Simulation summary

With HISS, we obtain for the (001) surface of Pt2Ag3 in I4/mmm (10.3 Å film) a work function of 4.3 eV. Calculations on the (001) face of CaMg4Au2 in P4_2/mnm, No. 136 (6.7-Å-thick slab) with PBEsol yield a work function of 3.6 eV. Calculations on the (100) surface of Zr3Cr2N5 in C2/m (13.1 Å film) with HSE06 yield a work function of 4.2 eV. Calculations on the (10-10) face of Mo2Zn in P-3m1, No. 164 (11.5-Å-thick slab) with HSE06 yield a work function of 3.8 eV. Calculations on the (101) face of La5Cu4Zn in P4/mmm, No. 123 (14.1-Å-thick slab) with r²SCAN yield a work function of 3.3 eV. Calculations on the (010) face of Ti2TaNb3 in P-1, No. 2 (10.7-Å-thick slab) with r2SCAN-L yield a work function of 3.7 eV. With PBEsol, we obtain for the (100) surface of In4SnTe5 in I4/mmm (6.6 Å film) a work function of 4.5 eV. With HSE06, we obtain for the (11-20) surface of Hf2TaC2N in P3m1 (8.0 Å film) a work function of 3.2 eV.